First-principles data

tetragonal YPS4 (112) [I41/acd], terminated by S over half a layer of S and S, from the bulk band edges | HSE06 | ionization potential: 7.2 eV
LiTaF6 [R-3], (01-12) surface, ending in F over 2 F, from the bulk band edges | HSE06 | ionization potential: 12.1 eV
monoclinic Rb4P2S6·6H2O (010) [P21/c], terminated by RbO over SH2, from the bulk band edges | HSE06 | ionization potential: 5.5 eV
monoclinic CuBiCaSe3 (10-1) [P21/m], terminated by Ca over Se, from the bulk band edges | r²SCAN+rVV10 | ionization potential: 3.6 eV
orthorhombic AlGaO3 (010) [Pna21], terminated by half a layer of O over half a layer of O, Al, Ga2AlO3, O, O, Ga2AlO3, Al and 2 O, from the bulk band edges | HSE06 | ionization potential: 8.9 eV
trigonal YF3 (10-11) [P-3c1], terminated by 2 F over F, from the bulk band edges | HSE06 | ionization potential: 11.7 eV
orthorhombic InAsS3 (103) [Pnma], terminated by S over As, S, 2 S, InS2 and As, from the bulk band edges | r²SCAN+rVV10 | ionization potential: 6.0 eV
monoclinic ordered GeTe0.75Se0.25 (10-1) [P2/c], terminated by Ge4Te3Se over Ge4Te3Se, from the bulk band edges | HSE06 | ionization potential: 4.2 eV
La(CN2)F [Cmcm], (010) surface, ending in F over La, 2 N and 2 C, from the bulk band edges | r2SCAN | ionization potential: 6.3 eV
orthorhombic PdO2 (010) [Pnnm], terminated by half a layer of O over Pd, 2 O and Pd, from the bulk band edges | HSE06 | ionization potential: 9.0 eV
KP [P212121], (001) surface, ending in K over P, from the bulk band edges | r²SCAN+rVV10 (remark: The ionisation energy lies outside the usual range, so it may be wrong) | ionization potential: 1.6 eV
trigonal ZrRb2F6 (10-10) [P-3m1], terminated by RbF over 2 F, from the bulk band edges | HSE06 | ionization potential: 9.0 eV